Computed values

strained cells' levels (r²SCAN, without spin-orbit coupling) gives CuCd2AlTe4 [I-42m, no. 121] a CBM deformation potential E_def of 6.4 eV.
AMSET without the carriers' screening of phonons (r²SCAN's bands fitted to HSE06's, with spin-orbit coupling) predicts that pyroxene-type BiGaO3 has a relative contribution of polar optical phonons to hole scattering in the pure crystal at 600 K of 99 %, a thermoelectric power factor (PF) anisotropy ratio, best/worst axis, with hole doping optimized for the best axis (AMSET, T = 600 K) of 3.7, a (S²σ)_max for hole doping along the highest-PF axis (AMSET, T = 600 K) of 5.4 μW/(cm K²), a σ (p = 10¹⁹ cm⁻³, 600 K, AMSET) of 2 S/cm and an AMSET-calculated mobility at 600 K for a hole concentration of 10¹⁹ cm⁻³ of 1 cm2/V·s.
r²SCAN predicts that spinel CdAl2O4 [Fd-3m] has a ρ of 5.21 g/cm3, an energy above the lowest-energy combination of other phases of 28 meV/atom and a crystal binding energy relative to isolated atoms of 5.50 eV atom⁻¹.
r²SCAN gives Hf2Pt3 [I4/mmm, no. 139] a calculated VBM–CBM gap of 0.00 eV.
r²SCAN gives RbB6 [Pm-3m, no. 221] a magnetic moment per atom of 0.00 μB per atom.
r²SCAN+U gives LiV4O10 [Pmn2_1, no. 31] a volume per atom of 12.2 Å³ per atom.
r²SCAN predicts that Tm2MgC [R-3m, no. 166] has a volume per atom of 22.4 Å³ per atom.
r²SCAN gives VReBe4 [F-43m] a formation energy from the elements of -0.46 eV atom⁻¹.
a fit to the RPA's screening (on r²SCAN's bands) gives langasite-type Sr3Al3NbSi2O14 a screening parameter μ of 1.40 Å⁻¹.
r²SCAN+rVV10 gives Rb2S [Pnma] a bulk modulus B of 19 GPa.
r²SCAN+U predicts that α-Cu3V2O8 [P-1, no. 2] has a Λ_50 (r2SCAN+U phonon BTE, 300 K) of 8.9 nm and a four-phonon scattering fraction for heat-carrying modes at 300 K from the Boltzmann transport equation with r2SCAN+U of 21.5 %.
r²SCAN predicts that TiV4W [F-43m, no. 216] has a shear modulus of 34 GPa and a modulus of elasticity in tension of 98 GPa.
r²SCAN+rVV10, for the best-conducting or the mean polarisation gives LiRh2Sb [Fm-3m, no. 225] (remark: above a zero of ε1 at 1.29 eV that is too damped to count) a lowest plasmon energy (best-conducting or mean polarization) of 19.10 eV.
HSE06+D3 gives ordered Bi2Te2.5S0.5 [Cm, no. 8] a calculated direct band gap of 0.63 eV, a ρ of 8.01 g/cm3 and an energy above the lowest-energy combination of other phases of 31 meV/atom.
r²SCAN+rVV10 predicts that the (0001) surface plane of Ni3Sn-type Ti3In has a specific surface energy of 1.80 J/m^2.
r²SCAN predicts that the (10-13) surface of wurtsalt ZnZrN2 [P3m1] (remark: may be polar) has a specific surface energy of 1.64 J/m^2.
r²SCAN gives HfRhPd4 [Cmmm, no. 65] a formation energy from the elements of -0.59 eV atom⁻¹.
As measured, MnAu4 (I4/m) has an ordered moment of 4.15 μB (for Mn) and a saturation moment per atom of 0.83 μB (Ni4Mo type, 0 K, ordered state). r²SCAN predicts that MnAu4 [I4/m] has a maximum local moment m_max of 4.29 μB, a magnetisation μ_0M of 0.60 T, a magnitude of the spin polarisation of the Fermi-level density of states of 5 % and an energy by which FM order is favored over the best competing order of 21 meV per magnetic atom.
r²SCAN, with independent particles predicts that Zr3Al3C5 [P63/mmc] has a film extinction coefficient at 365 nm of 1.47 and a real part of the film's complex refractive index at 365 nm of 3.09.
r²SCAN predicts that γ-P3N5 [Imm2, no. 44] has a shear modulus of 129 GPa and a modulus of elasticity in tension of 299 GPa.
r²SCAN+rVV10 gives Bi2Se3 [Pnma, no. 62] a thermal-conductivity-weighted median phonon mean free path at 300 K from r2SCAN BTE calculations of 14.6 nm, an isotope-pure κ_ph at T = 300 K, averaged over directions (BTE, r2SCAN) of 0.92 W/mK, a τ_4ph⁻¹/τ_tot⁻¹ for heat-carrying modes (r2SCAN-BTE, T = 300 K) of 7.8 % and a κ_L along the highest-κ direction at 300 K (r2SCAN, BTE) of 1.45 W/mK.
r²SCAN predicts that Sc12Ni5Al [Immm, no. 71] has a volume per atom of 19.4 Å³ per atom.
r²SCAN+U gives Cu7Mn11O24 [P1] a magnetic moment per atom of 0.86 μB per atom.
r²SCAN gives Ti2NbPd [Fm-3m, no. 225] a volume per atom of 16.0 Å³ per atom.
r²SCAN predicts that the (021) surface plane of CrB-type HfAl has a work function of 4.48 eV.
r²SCAN gives HfRh2Au [P4/mmm, no. 123] a formation energy from the elements of -0.75 eV atom⁻¹.
r²SCAN gives Ti5NbC3 [C2/m, no. 12] a ρ of 5.05 g/cm3, an energy above the lowest-energy combination of other phases of 49 meV/atom, a crystal binding energy relative to isolated atoms of 6.56 eV atom⁻¹ and a total DOS at the Fermi energy of 0.47 per eV per atom.
r²SCAN's bands fitted to HSE06's (with spin-orbit coupling) gives chalcopyrite MgGeSb2 an energy gap E_g of the band structure used, at the HSE06+SOC level of 0.87 eV.
r²SCAN+D4 predicts that SbCl5 [P63/mmc] has a ρ of 2.64 g/cm3 and an energy above the lowest-energy combination of other phases of 22 meV/atom.
phonons alone in r²SCAN, at 300 K gives Sc2Ni2Ge3 [Cmcm, no. 63] an electron MFP at 300 K from r²SCAN of 5.2 nm.
Boltzmann equation in r²SCAN+U gives Ba2CuScO4 [P4/mmm, no. 123] a κ_C/(κ_P + κ_C) at T = 300 K (r2SCAN+U phonon BTE) of 7.00 %, a κ_lat anisotropy ratio (max/min) at 300 K from BTE calculations using r2SCAN with a Hubbard U correction of 1.28, a lattice thermal conductivity along the least conductive direction at 300 K (BTE, r2SCAN+U) of 3.40 W/mK, a mean phonon Γ/ω at 300 K (r2SCAN+U BTE) of 3.90 % and a directionally averaged κ_L at 300 K (BTE, r2SCAN+U) of 4.03 W/mK.
r²SCAN, harmonic gives hexagonal perovskite Ba5Nb4O15 a lowest zone-centre optical mode frequency calculated with r2SCAN (negative if imaginary) of 66 cm-1, a highest Γ-point phonon frequency without LO-TO splitting (r2SCAN) of 849 cm-1, a lowest r2SCAN phonon frequency at zone-boundary points q = G/2 (negative if imaginary) of 35 cm-1, a frequency of the leading phonon instability in r²SCAN (negative, 0 if no mode is unstable) of 0 cm-1, a maximum phonon frequency (r2SCAN) of 855 cm-1 and a mean vibrational frequency from the r²SCAN functional of 309 cm-1.